Calculated properties

Compound & Symmetry & System & Theory & Remark & Result \\
\hline
thermal ALD of HfSi on Si-terminated HfSi(210) (axes b < c < a) from Hf(N(CH3)2)4, then SiH4, then H2 & - & doses: 10 Pa for 2 s then 100 Pa for 10 s then 100 Pa for 10 s, with 5 s purges & a mean-field microkinetic model on optB88-vdW//rev-vdW-DF2 (worse than guessing on published processes) & this model missed its lab check; growth from the precursor alone may be false; the model has no sink for the precursor's carbon, so any that stays limits growth; saturation is unsure, as dense layers rebuild the surface; no growth of HfSi, with solid Si3N4 favoured; that may be false, as this functional puts deposition too far uphill & net Hf atom uptake per ALD cycle at 300 °C 0.0053 atoms/nm²; net Si atom uptake per ALD cycle at 300 °C 0.011 atoms/nm² \\
m-hafnium oxide & - & Al-Ti pair (AlHf–TiHf), charge -1, atom: O with 1 Al at 1.85 Å, 1 Ti at 2.01 Å and 1 Hf at 2.04 Å, 1.8 Å from the defect & HSE06 ΔSCF on r2SCAN geometries & such values missed their lab check & ΔEB(O 1s) relative to the same site in the perfect lattice -0.29 eV; O 1s BE shift referenced to the mean over O sites in the pristine host -0.55 eV \\
α-cristobalite SiO2(101) surface with 4.9 single silanol groups per nm² & - & surface O atom (bonded to H and Si, and to Ni of the adsorbate; donating an H bond to O; 0.1 Å below the adsorbate-free surface's top heavy atom) beside the adsorbed product of the step O-Ni(acac)* + N2H4 → O-Ni(NHNH2)* + Hacac (earlier: Ni(acac)2 binds at O-H and loses acac as Hacac), adsorbate coverage of 0.61 per nm² & HSE06 ΔSCF on r2SCAN+rVV10 geometries & its lab check passed, but had no case like this; the product may have lower forms & O 1s core-level binding energy (CLBE, from the surface's pre-adsorption vacuum level, aligned to one measured peak) 539.54 eV; O 1s BE shift from the substrate signal 1.58 eV \\
Zn impurity in the Σ27 (115)/[1-10] symmetrical tilt grain boundary of fcc Cu & - & Γ = 1/1.00 atoms/nm² & r2SCAN meta-GGA & not checked against measurements & free-surface segregation energy, ΔE_seg^FS, relative to substitutional solute in bulk Cu, for the lowest-energy site on either fracture surface (negative = segregation favored) -0.33 eV \\
carbon (C) & No. 227 & O-Sn pair (OC–SnC), lowest-energy configuration for each charge state & HSE06 hybrid DFT & - & trace of the relaxation volume tensor for q = +1, EF at the VBM 18.0 Å3; relaxation volume for q = +1, EF at the CBM 18.8 Å3; (dE_f/dε_∥)_min over orientations, (001) biaxial strain, tension positive, q = +1, EF = E_VBM -1017 meV/%; max. slope of formation energy vs. (001) biaxial tensile strain across orientational variants of the defect, q = +1, EF = VBM -754 meV/%; minimum ∂E_form/∂ε over orientations, uniaxial tension along [110] with lateral relaxation, charge state +1, Fermi level at Ev -600 meV/%; upper limit over orientations of the formation energy vs. tensile strain slope, uniaxial stress along [110], charge +1, Fermi energy at the valence band edge -317 meV/% \\
wurtzite beryllium oxide & - & interstitial Hf diffusion, path: the lowest for long-range travel within one plane, charge +4 & r2SCAN meta-GGA & a rival form or path lies close; not checked against measurements & migration volume (positive if pressure raises the barrier) 1.4 Å3; rate of change of the diffusion barrier with equibiaxial tensile strain in the (001) plane 198 meV/%; lower limit over orientations of the slope of hopping barrier versus tensile strain, uniaxial loading along [100] -14 meV/%; maximum strain derivative of the migration barrier over orientations, uniaxial stress along [100] (tensile strain positive) 141 meV/% \\
reaction Cu(P(CH3)3)(acac)* → Cu(CH3C(O)CHC(CH2)O)(P(CH3)3)* + H* on Al-terminated θ-CuAl2(001) precovered with 21.9 Cu per nm² & - & 1.83 nm² cell, acac: acetylacetonate & harmonic transition-state theory on RPBE//rev-vdW-DF2 & the surface itself rearranges; a bond is so stretched that an adsorbate may be little more than its pieces; the layer rearranges into a lower form than its reference; an adsorbed state may be short-lived; it may split as it lands; counts from the reactant's rearranged layer; the top may be too high, as its layer is in a higher form than the reactant's; the layer is metastable; may be too fast, as any rise to the separated fragments isn't counted & log₁₀ of the forward rate constant kf (s⁻¹) at 200 °C -1.2; log₁₀ of the forward rate constant kf (s⁻¹) at 300 °C 1.0; log₁₀ of the forward rate constant kf (s⁻¹) at 400 °C 2.6 \\
niobium diboride (NbB2) & No. 191 & Na diffusion via vacancies, occupying the Nb lattice site, associated with a missing Nb atom & optB86b-vdW on r2SCAN geometries & not checked against measurements; activation energies built on it missed their lab check & migration barrier within the (001) plane 6.26 eV; upper limit on the migration energy for diffusion in all three dimensions 8.67 eV; highest transition-state energy among the impurity hops, referenced to the ground-state impurity–vacancy complex 3.09 eV \\
bixbyite indium oxide & No. 206 & Al-Mo pair (AlIn–MoIn), charge +3, C1 symmetry, local vibrational mode: the 3rd highest of 3 found about its light atoms, mostly of atoms other than the defect's Al, in a phonon gap & r2SCAN meta-GGA & the structure may be metastable in r2SCAN; further local modes may be missing; may lie within the host's longitudinal optical band & fraction of the mode's kinetic energy on one O atom 1.86 Å from the defect Al atom 0.10; fraction of the mode's kinetic energy on one O atom 1.98 Å from the defect Al atom 0.10; fraction of the mode's kinetic energy on one O atom 1.96 Å from the defect Al atom 0.09; fraction of the mode's kinetic energy on a nearby O atom 0.07; fraction of the mode's kinetic energy on one O atom 1.94 Å from the defect Al atom 0.06; fraction of the mode's kinetic energy on one O atom 1.95 Å from the defect Al atom 0.05 \\
molybdenum disilicide (MoSi2) & No. 139 & substitutional Re on the Si site (ReSi) & r2SCAN meta-GGA & not checked against measurements; may not be converged with the cell's size & solution energy of Re relative to bulk Re and bulk Si 4.08 eV \\
the reaction Al(N(CH3)2)2F* → Al(N(CH3)2)2* + F* on Al/Ru-terminated RuAl(110) & - & - & rev-vdW-DF2 & this method puts whole depositions too far uphill & reaction energy E_rxn, non-interacting separate adsorbates 1.07 eV \\
amorphous In-Zn mixed oxide with a molar In-to-Zn ratio of 1:2 & - & O atom (neighbours Zn at 1.94 Å (which has 4 O), In at 2.06 Å (5 O), In at 2.10 Å (6 O)), non-defective cell, melt-quench realization 2, spectrum broadened by 1 eV, photon energies calibrated using the experimental ZnO peak & r2SCAN with half a core hole & not checked against measurements; a learned potential made the glass & O K-edge XAS peak cross-section (1st of 2 peaks) 0.88 Mb; O K-edge XAS intensity at the top of peak 2 of 2 (as a cross section) 1.01 Mb \\
antipolar orthorhombic (Pbca) ZrO2 co-doped with 9.38 cat.% Sc and 9.38 cat.% V & - & zero pressure, one Zr26Sc3V3O64 SQS & DFT-LDA & not checked against measurements & shortest edge length of the pseudo-cubic unit cell 4.939 Å; intermediate-length cell edge in the pseudocubic setting 4.996 Å; largest pseudocubic lattice parameter 5.169 Å \\
outward migration of atomic nitrogen at the aluminum-terminated (110) surface of Al3Ta & - & most weakly bound atom of a 4.3 atoms/nm² N adlayer (3 per cell), the rest remaining adsorbed, from its most stable site at a depth of 2.15–5 Å to its most stable subsurface site within 2.15 Å of the surface & BEEF-vdW + harmonic transition-state theory on rescaled rev-vdW-DF2 geometries and vibrations & not checked against measurements & log₁₀(k/s⁻¹) at 200 °C 6.4; log₁₀(k/s⁻¹) at 300 °C 7.5; log₁₀(k/s⁻¹) at 400 °C 8.3 \\
Al(CH3)2 adsorbed on Al/Sc-terminated Al3Sc(111) precovered with 5.2 I per nm² & - & 1.16 nm² cell & rev-vdW-DF2 & the layer rearranges into a higher form than its reference, and a lower one may exist & d_min(Al_ads-Al_surf) 2.66 Å; d(Al_ads–Sc_surf), shortest 2.96 Å; d(C_ads–Sc_surf), shortest 2.69 Å; d(H_ads–Sc_surf), shortest 2.28 Å; r_max(Al–C), adsorbate-internal bonds 2.00 Å; r_max(C–H), adsorbate-internal bonds 1.11 Å \\
gas-phase dissociation GeCpMe3⁻ (in loosely held pieces) → GeCpMe2⁻ + CH3 & - & - & ωB97M-V//ωB97X-D3(BJ) & not checked against measurements; the ion is at best metastable & ΔE_diss(0 K) 1.11 eV \\
zinc-blende Si0.5Ge0.5 & No. 216 & P-P pair (PGe–PSi), an ordered alloy, charge +1, spin 1/2, about C3v symmetry, nucleus: Ge with 4 Si at 2.40 Å, 6.19 Å from the atom with the most spin, mean of 3 alike & HSE06 hybrid DFT & rough, as it's sensitive to the k-mesh; the isotropic part lacks core polarization & isotropic ⁷³Ge hyperfine constant -9.57 MHz; anisotropic ⁷³Ge hyperfine coupling constant b (A∥ = a + 2b) -0.69 MHz \\
hydroxylated monoclinic ZrO2(001) surface (7.5 bridging OH/nm²) & - & Al atom (in AlCl2; bonded to 2 Cl, and to 3 O of the surface) of the adsorbed product of the step O-H* + AlCl3 → O-AlCl2* + HCl, adsorbate coverage of 0.93 per nm² & r2SCAN on r2SCAN+rVV10 geometries & the product may have lower forms & initial-state Bader charge of Al (no core hole) 2.46 e; Bader charge on Al in the core-hole state, including the charge of the hole 2.78 e; Bader electrons gained by the adsorbate upon core-hole creation (overestimates the charge transfer) 0.35 \\
gas-phase protolysis Mo((CH3)3CN)2(N(CH3)2)2 + HCOOH → Mo((CH3)3CN)2(N(CH3)2)(HCOO) + HN(CH3)2 & - & - & PBE0-D3(BJ)//ωB97X-D3(BJ) & the same calculation in ωB97M-V missed its lab check on transition metals' reaction enthalpies & ΔHr(T = 298 K) -37.8 kJ mol⁻¹ \\
Al & Fm-3m & interstitial He, another low site, He next to 4 Al, 1.72 Å from the nearest ideal Al site & RPBE on rescaled r2SCAN geometries & not checked against measurements & E − E_ref (no ZPE, ref. = most stable site in r2SCAN, with He adjacent to 6 Al) 0.07 eV \\
clean Co(0001) & - & surface Co atom (bonded to 9 Co, and to N of the adsorbate; 0.2 Å above the adsorbate-free surface's top heavy atom; one of 3 alike) beside adsorbed atomic N, adsorbate coverage of 1.19 per nm² & RPBE ΔSCF on r2SCAN+rVV10 geometries & about the mean of a spin-split line & Co 2p3/2 BE shift from the substrate signal 0.04 eV \\
OH⁻/N(CH3)4⁺-driven aqueous cleavage of the Si-O bond in the SiO_xN_y model cluster Si(NH2)2(OH)-OSiH3 & - & reactants plus 3 explicit H2O, preformed etchant complex conc. 1 M, associative mechanism & LC-ωPBE-D3(BJ)/SMD//B3LYP-D4 & this method missed its lab check & ΔG‡ at 25 °C (maximum rise in G from the reactants or any prior minimum) 49.9 kJ mol⁻¹; common logarithm of the transition-state theory (TST) rate per bond per second with 1 molar pre-associated etchant at 25 °C 4.0 \\
a-InGaZnO (In:Ga:Zn = 2:1:3) & - & Zn atom (bonded to 5 O; to 4 O without the defect; 2.34 Å from the defect) at interstitial H (charge -1; as a hydroxyl; nearest metals Zn at 2.3 Å, Zn at 2.4 Å, Zn at 2.5 Å, Zn at 2.6 Å and In at 2.8 Å) & r2SCAN meta-GGA & such values missed their lab check; a learned potential made the glass; metals trap two of the electrons, and in HSE06 such forms are almost never as stable as charge +1; includes a lasting rearrangement of the glass & ⁶⁷Zn quadrupolar coupling constant C_Q 12.8 MHz; EFG asymmetry parameter η 0.14 \\
bare C54-phase TiSi2(001) & - & Ge atom (bonded to 2 Si of the surface) of reacted GeCl4 (split into Ge (on Si) and 4 × Cl (on Ti)), adsorbate coverage of 0.64 per nm² & r2SCAN+rVV10 & the thin slab distorts; the surface is metastable, as it has a lower form; other products may be lower & Ge–Si bond length to the surface 2.48 Å; height above the topmost non-hydrogen atom of the adsorbate-free surface 2.1 Å \\